rhombohedral Mg₄PdZn₂ in R3̄m was studied in HSE, where its density of states within about 0.4 eV of the Fermi level equals 0.285 states/eV per atom.

Neutral Fᵢ in monoclinic GaB₂As₂Sb in Cm (30-atom simulation cell) was studied in DFT-LDA, where its density of states within about 0.4 eV of the Fermi level equals 0.092 states/eV per atom.

Nb substituting for U in UGeTe in I4/mmm (25% Nb) was studied in mBEEF, where its density of states within about 0.4 eV of the Fermi level equals 0.869 states/eV per atom, its spin polarisation near the Fermi level equals 65.34 %, its net spin moment of the cell equals 6.818 μB and its largest spin moment on one atom equals 2.317 μB.

Ca substituting for Y (next to 3 As and 3 Bi) in Y6As2SbBi3 in P-1 (1 in 18) was studied in GGA-PBEsol, where its density of states within about 0.4 eV of the Fermi level equals 0.226 states/eV per atom.

Within HSE, a neutral Ga-on-Mg antisite in Ba2Mg2Ga in C2/c (40-atom cell) is found to have a density of states within about 0.4 eV of the Fermi level of 0.519 states/eV per atom.

Within HISS, neutral Vac_{Mg} (next to 12 Mg) in hexagonal Mg₁₄ZnGa in P6̄m2 (48-atom simulation cell) (remark: doubtful) is found to have a density of states within about 0.4 eV of the Fermi level of 0.299 states/eV per atom.

Within DFT-LDA, orthorhombic CaHf₂Ir₂ in Fmmm is found to have a density of states within about 0.4 eV of the Fermi level of 0.610 states/eV per atom.

Au_{Pd} (site 2 of 3) in tetragonal Ba₂Pd₄ZnAs₃ in P4̄m2 (1/16 substitution) was studied in r²SCAN, where its density of states within about 0.4 eV of the Fermi level equals 0.457 states/eV per atom.

YMn2Al2C in P4/mmm was studied in GGA-PBEsol, where its density of states within about 0.4 eV of the Fermi level equals 0.543 states/eV per atom, its spin polarisation near the Fermi level equals -13.96 % and its largest spin moment on one atom equals 0.933 μB.

tetragonal LaCrFeP₂ in I4̄m2 was studied in vdW-DF2, where its density of states within about 0.4 eV of the Fermi level equals 0.829 states/eV per atom, its spin polarisation near the Fermi level equals -12.65 % and its largest spin moment on one atom equals 1.456 μB.

P_{Se} (next to 3 Cu and 1 Ti) in tetragonal TiCu₆GeSe₈ in I4̄m2 (1/16 substitution) was studied in HSEsol, where its density of states within about 0.4 eV of the Fermi level equals 0.454 states/eV per atom.

Within HISS, Ga_{In} (site 2 of 3) in hexagonal Pt₃In₂ in P6₃/mmc (1/16 substitution) is found to have a density of states within about 0.4 eV of the Fermi level of 0.142 states/eV per atom.

cubic IrPtGe in F4̄3m was studied in DFT-LDA, where its density of states within about 0.4 eV of the Fermi level equals 0.333 states/eV per atom.

Within r²SCAN, Hf_{V} in A15 V₃Co (1/24 substitution) is found to have a density of states within about 0.4 eV of the Fermi level of 0.900 states/eV per atom.

Within HSE12s, cubic MnFe₂Si in Fm3̄m is found to have a density of states within about 0.4 eV of the Fermi level of 0.590 states/eV per atom, a spin polarisation near the Fermi level of -62.55 % and a largest spin moment on one atom of 3.307 μB.

Zr_{Pt} in 1T-PtSe₂ (1/9 substitution) was studied in HSE, where its density of states within about 0.4 eV of the Fermi level equals 0.125 states/eV per atom.

Neutral Siᵢ in trigonal Sc₃Si₅ in P31m (24-atom simulation cell) was studied in TM (remark: doubtful: the average over energy may be far from the value at the Fermi level itself, and can even change the other way), where its density of states within about 0.4 eV of the Fermi level equals 0.403 states/eV per atom.

monoclinic ordered VMoSi₃.₅Ge₀.₅ in Cm was studied in GGA-PBEsol, where its density of states within about 0.4 eV of the Fermi level equals 0.322 states/eV per atom, its shear modulus (Hill average) equals 155.3 GPa, its Young's modulus (Hill average) equals 369.0 GPa, its highest zone-centre vibration of the computed cell equals 417.6 cm⁻¹, its energy of mixing from VMoGe4 and VMoSi4 in the Cmme structure equals 8.215 meV/atom and its Poisson's ratio (Hill average) equals 0.188.

rhombohedral BaScB₂O₆ in R3̄ was studied in r²SCAN, where its density of states within about 0.4 eV of the Fermi level equals 0.441 states/eV per atom.

Cl substituting for S (site 1 of 2) in SnPtS2Te2 in P3m1 (1 in 8) was studied in HSE06+D3(BJ), where its density of states within about 0.4 eV of the Fermi level equals 0.293 states/eV per atom.

Lu substituting for Nb (site 2 of 2) in NbSe2 in P63/mmc (1 in 12) was studied in vdW-DF-cx, where its density of states within about 0.4 eV of the Fermi level equals 0.609 states/eV per atom.

Within r²SCAN, Mo substituting for V in VAgGa in P4/nmm (1 in 8) is found to have a density of states within about 0.4 eV of the Fermi level of 0.454 states/eV per atom.

orthorhombic Ni₂InTe in Pbcm was studied in DFT-LDA, where its density of states within about 0.4 eV of the Fermi level equals 0.616 states/eV per atom.

A neutral Si vacancy (site 4 of 6) in Ge3Si6C in Imm2 (50-atom cell) was studied in r²SCAN (remark: doubtful: the average over energy may be far from the value at the Fermi level itself, and can even change the other way), where its density of states within about 0.4 eV of the Fermi level equals 0.060 states/eV per atom.

A neutral Ga vacancy in Ti5GaSb2 in I4/mcm (32-atom cell) was studied in DFT-LDA, where its density of states within about 0.4 eV of the Fermi level equals 1.087 states/eV per atom.

Within DFT-LDA, a neutral Hf vacancy in HfPt6Ag in P4/mmm (32-atom cell) is found to have a density of states within about 0.4 eV of the Fermi level of 0.875 states/eV per atom.

tetragonal NiAgAl₂ in P4/mmm was studied in HSE, where its density of states within about 0.4 eV of the Fermi level equals 0.197 states/eV per atom.

Within GGA-PBEsol, monoclinic Nb₅VCr₂ in C2 is found to have a density of states within about 0.4 eV of the Fermi level of 1.125 states/eV per atom, a shear modulus (Hill average) of 34.88 GPa, a Young's modulus (Hill average) of 98.82 GPa, a highest zone-centre vibration of the computed cell of 267.0 cm⁻¹, an energy of mixing from V3Cr and Nb3Cr in the Immm structure of 23.21 meV/atom and a Poisson's ratio (Hill average) of 0.416.

Within HISS, tetragonal V₃W in P4/mmm is found to have a density of states within about 0.4 eV of the Fermi level of 1.047 states/eV per atom.

Within r²SCAN, Ge_{C} (site 3 of 8) in trigonal Ta₃Si₅C₈ in P3m1 (3.12% Ge doping) is found to have a density of states within about 0.4 eV of the Fermi level of 0.269 states/eV per atom.

monoclinic BaSbAs in P2₁/m was studied in GGA-PBEsol, where its density of states within about 0.4 eV of the Fermi level equals 0.327 states/eV per atom.

Within DFT-LDA, rhombohedral RhPt₄ in R3̄m is found to have a density of states within about 0.4 eV of the Fermi level of 1.564 states/eV per atom.